{"compound": "Rb2SiAs2", "space_group": "Ibam, orthorhombic", "method": "r²SCAN's bands fitted to HSE06's (with spin-orbit coupling)", "Eg of the adopted band structure in HSE06 with spin-orbit interaction [eV]": 1.71}
{"compound": "Ga4Sb3As", "space_group": "I-42m, tetragonal", "system": "(110) slab", "method": "r²SCAN+rVV10", "specific surface energy [J m⁻²]": 0.71}
{"compound": "Sc3GaO6", "space_group": "Ia-3", "system": "temperature: 300", "method": "Boltzmann equation in PET-MAD, on a structure that the potential relaxed and DFT didn't", "average κL at room temperature (MLIP, BTE) [W m-1 K-1]": 5.98, "largest principal value of the lattice thermal conductivity tensor at room temperature (machine learning interatomic potential, phonon BTE) [W m-1 K-1]": 5.98, "κL along the lowest-κ direction at room temperature (MLIP, BTE) [W m-1 K-1]": 5.98, "κL anisotropy (max/min) at room temperature from the phonon BTE with an ML potential": 1.00, "κL,avg (300 K, isotopically pure, BTE, MLIP) [W m-1 K-1]": 5.99, "mean ratio of phonon linewidth to phonon frequency at room temperature from the Boltzmann equation with MLIP force constants [%]": 2.23}
{"compound": "Ag2Ta4O11", "space_group": "R-3c", "method": "HSE", "E_f [eV atom⁻¹]": -2.46}
{"compound": "Ti5Al2CN2", "space_group": "R-3m, rhombohedral", "method": "HSE", "calculated energy gap [eV]": 0.00}
{"compound": "lead dioxide (PbO2)", "space_group": "P4_2/mnm, tetragonal", "system": "temperature: 300", "method": "Boltzmann equation in PET-MAD, on a structure that the potential relaxed and DFT didn't", "relative coherence contribution to the lattice thermal conductivity at room temperature (BTE, machine-learned potential) [%]": 1.75, "four-phonon scattering fraction for heat-carrying phonons at room temperature (BTE, MLIP) [%]": 10.0, "phonon mean free path at which the normalized cumulative κL reaches 0.5 (BTE with an MLFF, T = 300 K) [nm]": 30.9, "a-axis lattice thermal conductivity at room temperature (BTE, machine-learned potential) [W m-1 K-1]": 12.00, "κph,b (300 K, MLIP + BTE) [W m-1 K-1]": 12.00, "κL,c(300 K) from MLIP + phonon BTE [W m-1 K-1]": 15.64}
{"compound": "Y4BiTe3", "space_group": "Pm-3m, cubic", "method": "r²SCAN+rVV10", "mass per unit volume [g/cm3]": 6.68, "signed distance to the hull of all other phases (positive above) [meV per atom]": 16, "atomisation energy per atom [eV atom⁻¹]": 4.89, "electronic DOS g(EF) [per eV per atom]": 0.51}
{"compound": "tetragonal palladium sulfide", "method": "r²SCAN", "κ_lat along the a axis at room temperature from the phonon Boltzmann equation in r2SCAN [W m-1 K-1]": 24.29, "lattice thermal conductivity along the b axis at room temperature (BTE, r2SCAN) [W m-1 K-1]": 24.29, "lattice contribution to the c-axis thermal conductivity at room temperature from Boltzmann transport theory at the r2SCAN level [W m-1 K-1]": 18.49, "κ-weighted median phonon MFP (r2SCAN, BTE, 300 K) [nm]": 149.5, "average lattice thermal conductivity κL at room temperature without isotope scattering (Boltzmann transport equation, r2SCAN) [W m-1 K-1]": 24.67, "four-phonon contribution to the total scattering rate of heat-carrying phonons at room temperature (r2SCAN) [%]": 12.4}
{"compound": "PbAs2O6", "space_group": "P-31m, trigonal", "method": "r²SCAN", "average volume per atom [Å³ per atom]": 12.7}
{"compound": "Ru2TcGa", "space_group": "Fm-3m", "system": "(331) surface", "method": "r²SCAN", "specific surface energy [J m⁻²]": 2.48}
{"compound": "Egyptian blue (CaCuSi4O10)", "space_group": "P4/ncc, tetragonal", "method": "r²SCAN+U", "remark": "the magnetic order is undecided", "net magnetization [μ_B/atom]": 0.06}
{"compound": "Ba2Sc2O5", "space_group": "Ima2", "method": "PBE0", "calculated Eg (direct) [eV]": 5.03, "calculated fundamental gap including spin–orbit effects [eV]": 5.02, "mass per unit volume [g/cm3]": 5.06, "signed distance to the hull of all other phases (positive above) [meV per atom]": 24}